DFT results

amorphous InGaZnO4 of low density (5.53 g/cm³), O atom (bonded to 1 In and 2 Ga at 1.86 to 2.16 Å), defect-free, quenched sample 8
functional: LAK on r²SCAN geometries
remark: such values missed their lab check; a learned potential made the glass
¹⁷O quadrupole coupling C_Q (eQV_zz/h): 4.09 MHz